Computed values

Crystal	Symmetry	Case	Functional	Adsorption energy of whole CH4 in r2SCAN [eV]
CaZn	Cmcm	(010) surface	DFT-r2SCAN	-0.08
Mg5Al7O16	P2/m	(001) surface	DFT-r2SCAN	-0.10
cubic VOs	Pm-3m, no. 221	(110) slab	DFT-r2SCAN	-0.17
tetragonal SrPd4Pb2	I4/mcm, no. 140	(100) slab	DFT-r2SCAN	-0.20
zinc-blende InAs	F-43m, no. 216	(110) slab	DFT-r2SCAN	-0.10
monoclinic Cu2ZnSiSe3S	Cm, no. 8	(010) slab	DFT-r2SCAN	-0.11
monoclinic Ga2Ti7O6	C2/m, no. 12	(20-1) slab	DFT-r2SCAN	-0.14
monoclinic Cu2HgGeSe3S	Cm, no. 8	(001) slab	DFT-r2SCAN	-0.07
marcasite-type CuSe2	-	(010) slab	DFT-r2SCAN	-0.07
hexagonal ScMnSi	P-62m, no. 189	(11-21) slab	DFT-r2SCAN	-0.25
Cu3AsSe3S	Cm	(010) surface	DFT-r2SCAN	-0.07
tetragonal DyNi4As3	P4/mmm, no. 123	(102) slab	DFT-r2SCAN	-0.16